[WC] ZrS in P4/nmm: density of states within about 0.4 eV of the Fermi energy = 0.599 states/eV per atom
[LDA] AlGa₂N₃ in Pm, neutral gallium-site vacancy (site 1 of 4), 48-atom supercell, referenced to the pure elements (remark: doubtful: it includes the strain energy of another functional's geometry): formation energy = 7.8 eV
[r²SCAN] LaAgO in P4/nmm, (100) surface, 6.0 Å film: IP = 2.4 eV
[r2SCAN+rVV10] ZrHf₃S₅Te₃ in Pm, neutral sulfur-site vacancy (site 3 of 5), 24-atom simulation cell (remark: doubtful: the moment doesn't fit the electron count, so bands are partly filled on this k-mesh): total spin moment ms of the cell = 1.327 μ_B, largest on-site spin moment = 0.160 μ_B
[HSE06] Ga₅In₃P₈ in Cm, silicon substitutional on gallium (site 2 of 5), 1 in every 15 substituted: theoretical ε(lowest unoccupied) − ε(highest occupied) = 0.000 eV
[LDA] Sc₄SiAsS₂ in P2/m, neutral silicon-site vacancy, 32-atom supercell, referenced to the pure elements (remark: doubtful: it includes the strain energy of another functional's geometry): formation energy = 1.9 eV
[HSEsol] Ni₄PdFe(100) in C2/m, slab thickness = 11.3 Å: theoretical energy gap = 0.0 eV
[LDA] MoZrS₂Te₂ in Cm: density of states within about 0.4 eV of the Fermi energy = 0.648 states/eV per atom